Computed values

| Compound | Symmetry | Case | Theory | Remark | Result |
|---|---|---|---|---|---|
| LuAl | Pbcm | r2SCAN structure, axes c < a < b | r²SCAN | - | specific Sharvin conductance, (001) plane 0.424 ×10¹⁵ S/m²; specific Sharvin conductance, (100) plane 0.261 ×10¹⁵ S/m²; specific Sharvin conductance, (010) plane 0.286 ×10¹⁵ S/m²; specific Sharvin conductance, (110) plane 0.280 ×10¹⁵ S/m²; specific Sharvin conductance, (101) plane 0.360 ×10¹⁵ S/m²; specific Sharvin conductance, (011) plane 0.395 ×10¹⁵ S/m² |
| a vacancy of O at the 180° domain wall on (010) in polar orthorhombic (Pca21) HfO2 | - | with the tetragonal pattern kept and the polar layers in register, charge +2, defect at (0.25, 0.75, 0.25) of the non-polar parent's cell, 3-fold O site, one defect per 106 Å² of wall, wall moving with oxygen staying in its cation tetrahedron | PBEsol on r2SCAN+rVV10 geometries | not checked against measurements | barrier to domain-wall motion in the defect-free reference, same wall area 0.463 eV |
| gaseous OsS⁻ | - | anion of: osmium monosulfide | ωB97M-V//ωB97X-D3(BJ) | - | spin multiplicity of the lowest electronic state 4 |
| stepped Rh(211) with one Rh atom at a depth of 4.5 Å replaced by B | - | B relaxes off the site | BEEF-vdW on rescaled rev-vdW-DF2 geometries | the same calculation in rev-vdW-DF2 missed its lab check on pure metals | ΔE for host + BH3(g) → host with B in place of one Rh + 3/2 H2(g) + Rh(s) 0.27 eV |
| the gas-phase dissociation LuBr → Lu + Br | - | - | CCSD(T)//ωB97X-D3(BJ) | not checked against measurements; includes a large, rough spin-orbit shift; an atom's spin-orbit lowering may be too small | bond dissociation energy at 0 K 4.93 eV |
| gaseous MoO(Me-amd)2 | - | name: bis(N,N'-dimethylacetamidinato)oxomolybdenum | PBE0-D3(BJ)//ωB97X-D3(BJ) | not checked against measurements | IP_vert 5.69 eV; adiabatic ionization energy 5.50 eV |
| amorphous oxide with a metal composition of In:Ga:Zn = 1:1:2 | - | O atom (bonded to 2 In and 2 Zn; 3.68 Å from the defect) at interstitial H (charge +1; as a hydroxyl; nearest metals Zn at 2.3 Å, In at 2.6 Å, In at 2.8 Å, Ga at 2.8 Å and Zn at 3.3 Å) | r²SCAN | such values missed their lab check; a learned potential made the glass | ¹⁷O C_Q -2.42 MHz; quadrupole asymmetry parameter η 0.35 |
| the second transition state in the aqueous cleavage of the Mo-O bond of MoO2(OH)-OMoO2OH (a cluster model of MoO3) by HO2⁻ (keeping its O-O bond) | - | 3 further explicit waters, etchant at 1 mol/L, a path on which the metal first binds the new group; at this point: H transfer | B3LYP-D4/C-PCM | - | r(Mo–O_leaving) 1.968 Å; magnitude of the imaginary vibrational frequency 87 1/cm |
| gaseous AsFBr2 | - | name: dibromofluoroarsine | r2SCAN-D4//ωB97X-D3(BJ) | this method's mean absolute error is over its lab check's limit | IP_vert 10.28 eV |
| V_O near the a-Al2O3/a-InGa3Zn2O8 interface | - | 3.0 Å into the amorphous Al2O3 from interface 1, at a site bonded to 3 Al | HISS | one site in one model; shallow levels aren't counted; a nearby site is lower; a lower state of another sort isn't counted; a lower structure may be missing | stable charge state at the VBM of amorphous InGa3Zn2O8 2 e; charge state of lowest formation energy at the conduction band minimum of amorphous InGa3Zn2O8 0.00 e |
| SiHCl3 + Si2H6 → SiH3SiHCl2 + SiH3Cl (silylation, gas phase) | - | - | transition-state theory with Eckart tunneling on PW6B95-D3(BJ)//ωB97X-D3(BJ) | not checked against measurements | log10 of the high-pressure-limit rate constant (cm³ molecule⁻¹ s⁻¹) at 100 °C -46.1; log10 of the high-pressure-limit rate constant (cm³ molecule⁻¹ s⁻¹) at 200 °C -39.4; log10 of the high-pressure-limit rate constant (cm³ molecule⁻¹ s⁻¹) at 300 °C -35.0; log10 of the high-pressure-limit rate constant (cm³ molecule⁻¹ s⁻¹) at 400 °C -31.9 |
| a-ZrO2 | - | reaction Zr-O + H2 → Zr-H + H-O of one molecule with one Zr-O bond, at one 2.07 Å bond picked for a low transition state, with the attacked Zr bonded to 6 O, and the leaving O to 3 Zr at angles of 126° and 129° to the bond | r2SCAN+rVV10 | a learned potential made the glass; other bonds change too | zero-point energy correction to the pre-reaction complex energy (relative to the free gas and the empty glass) 0.19 eV |
| O penetration into Cu(111) | - | 2.0 O atoms/nm², from its most stable site on the surface to that up to 2.15 Å deep | RPBE + harmonic transition-state theory on rescaled rev-vdW-DF2 geometries and vibrations | - | log10 k (k in s⁻¹) at 200 °C -2.5; log10 k (k in s⁻¹) at 300 °C 0.1; log10 k (k in s⁻¹) at 400 °C 2.0 |
| amorphous Ga2O3 | - | Ga atom (bonded to 4 O; 3.48 Å from the defect) at interstitial H (charge -1; as a hydroxyl; nearest metals Ga at 2.5 Å, Ga at 2.5 Å, Ga at 2.6 Å, Ga at 2.7 Å and Ga at 2.7 Å) | LAK on r2SCAN geometries | such values missed their lab check; a learned potential made the glass; metals trap two of the electrons, and in HSE06 such forms are almost never as stable as charge +1; includes a lasting rearrangement of the glass | quadrupole interaction constant C_Q of the ⁷¹Ga nucleus -23.1 MHz |
| gaseous ZnMe(iPr) | - | name: isopropyl(methyl)zinc | ωB97M-V without VV10//ωB97X-D3(BJ) | - | dipole moment μ 0.17 D |
| the reaction SiClF3* → SiClF2* + F* on Ni-terminated δ-Ni2Si(100) (axes b < a < c) | - | - | harmonic transition-state theory on rev-vdW-DF2 | this method missed its lab check on barriers; DFT didn't follow the whole path | log10 of the forward rate constant in s⁻¹ at 200 °C 4.3; log10 of the forward rate constant in s⁻¹ at 300 °C 5.6; log10 of the forward rate constant in s⁻¹ at 400 °C 6.6; log10 of the reverse reaction rate per site in s⁻¹ at unit coverages and 300 °C 1.9; base-10 logarithm of the reactive sticking coefficient at 300 °C -6.4 |
| one Ag atom filling a monovacancy 2.2 Å beneath the Nb(110) surface | - | - | RPBE on rescaled rev-vdW-DF2 geometries | the same calculation in rev-vdW-DF2 missed its lab check on pure metals | substitution energy of Ag for Nb relative to bulk Ag and bulk Nb 1.10 eV; segregation energy relative to the equivalent site 4.6 Å below the surface (negative if this site is favored) 0.53 eV |
| gaseous Co(O2CH)⁻ | - | quartet, rearranged, anion of: (formato)cobalt | ωB97M-V//ωB97X-D3(BJ) | the doublet is spin-contaminated, so the true gap may differ much | Eel(doublet) − Eel(quartet) 0.52 eV |
| diamond cubic Si | Fd-3m | Sn on Si's site next to interstitial Si, charge +1, spin 1/2, about Cs symmetry, nucleus: Si with 3 Si at 2.33 to 2.34 Å and 1 Sn at 2.53 Å, 4.7 Å from the atom with the most spin | DD-PBE0 on HSE06 geometries | this charge is never the stable one | Voronoi spin population of the atom 0.017 electrons |
| the aqueous cleavage of the Ge-H bond of Ge(OH)3-H by OH⁻ | - | 3 further explicit waters, etchant at 1 mol/L, associative path | ωB97M-V/C-PCM//B3LYP-D4 | this method missed its lab check | G(product complex) − G(separated reactants) at 25 °C -22.8 kJ/mol |
| Ti(CH3)Cl3 adsorbed on Si-terminated C54-TiSi2(111) | - | - | detailed balance with unit sticking on rev-vdW-DF2 | this method missed its lab check on binding energies; some starts fell apart, so it may be short-lived | log10 of the rate constant for desorption in s⁻¹ at 200 °C 7.0; log10 of the rate constant for desorption in s⁻¹ at 300 °C 8.9; log10 of the rate constant for desorption in s⁻¹ at 400 °C 10.1 |
| gallium phosphide | - | In-on-Ga substitution, neutral, 1e20 defects/cm³ | r2SCAN + T-matrix and Boltzmann transport | this method missed its lab check | κL (300 K, boundary MFP 20 nm) 6.75 W/(m K); κL (300 K, boundary MFP 100 nm) 15.1 W/(m K); κL (300 K, boundary MFP 1000 nm) 30.2 W/(m K) |
| [Ce(H2PO4)(H2O)8]3+ cation in aqueous media | - | tricapped trigonal prismatic, singlet, ligand bound by 1 phosphoryl O, protonated at phosphoryl O ×2; ligand, in any protonation state: phosphate | B3LYP-D4/C-PCM with no outer waters | - | O–H bond length of the H with the most positive partial charge 0.974 Å; vibrational zero-point energy 616.9 kJ/mol; coordination number of Ce 9 |
| dissociation step [Mn(H2PO4)(H2O)5]⁺ = [Mn(HPO4)(H2O)5] + H⁺ (aqueous) | - | ligand, in any protonation state: phosphate | PBE0-D3(BJ)/SMD//B3LYP-D4 with no outer waters and a literature proton hydration energy | the same calculation in ωB97M-V/SMD missed its lab check; the method's mean absolute error on like measurements is 4.1 log units | negative base-10 logarithm of the acid dissociation constant at 25 °C 6.9 |
| amorphous oxide with a metal composition of In:Ga:Zn = 2:1:3 | - | O atom (bonded to 2 In and 2 Zn; 2.93 Å from the defect) at an O vacancy (charge 0; the missing O was bonded to 1 In, 1 Ga and 2 Zn; nearest metals Ga at 1.7 Å, In at 1.9 Å, Zn at 2.0 Å, Zn at 2.6 Å and Ga at 2.8 Å) | r²SCAN | such values missed their lab check; a learned potential made the glass; it may ionize in a larger cell; the sign means little, as η is near 1 | ¹⁷O C_Q -3.17 MHz; quadrupole asymmetry parameter η 0.90 |
| gaseous SiS2 | - | name: silicon disulfide | ωB97X-D3(BJ) | - | ZPE correction 0.119 eV |
| gas-phase ion-pair formation e⁻ + BHEt2 → BEt2⁺ + H⁻ + e⁻ | - | - | ωB97M-V//ωB97X-D3(BJ) | not checked against measurements | thermochemical threshold at 0 K 9.43 eV |
| beta-LiAg | Pm-3m | averaged over orientations, single crystal with fully diffuse surfaces | r2SCAN + a Boltzmann size-effect model | not checked against measurements; its bulk resistivity comes from a calculation that missed its lab check | ρ_film (5 nm, 295 K) 17.3 micro-ohm cm; ρ_film (10 nm, 295 K) 12.6 micro-ohm cm; ρ_film (20 nm, 295 K) 10.1 micro-ohm cm; ρ_film (50 nm, 295 K) 8.47 micro-ohm cm |
| gallium arsenide | F-43m | anti-phase boundary on the (110) plane, after sliding sideways from the ideal structure, under 3% compressive strain along the plane's normal, counting the work against that constant stress, repeated every 29 Å | r²SCAN | not checked against measurements | calculated band gap reduction 0.251 eV; VBM shift relative to the perfect crystal 0.241 eV; CBM shift relative to the perfect crystal -0.011 eV |
| bare Pt(111) | - | tetrakis(dimethylamido)hafnium adsorbed on a full inhibitor layer of aniline (bound by aniline → aniline*; 1.8 per nm²), less one molecule per cell,, 1.67 nm² cell, gas at 10 Pa | transition-state theory on rev-vdW-DF2//r2SCAN+rVV10 | not checked against measurements; with estimated vibrations | log10(equilibrium coverage) of the molecularly adsorbed species at 250 °C, as a fraction of sites and with reactions neglected -0.3 |
| Si-doped wurtzite Al0.75Sc0.25N with Si on 6.25% of cation sites and charge-compensating vacancies on 2.08% of cation sites | - | (0001) film at -2% biaxial strain, one quasi-random Al32Sc12Si3N48 cell | r2SCAN+rVV10 | this method missed its lab check | squared thickness-mode coupling factor k_t² 8.8 % |
| dissociation of gas-phase GaCl3(OH2)⁺ into GaCl2(OH2)⁺ and Cl | - | - | ωB97M-V//ωB97X-D3(BJ) | not checked against measurements | ΔE_diss(0 K) 0.84 eV |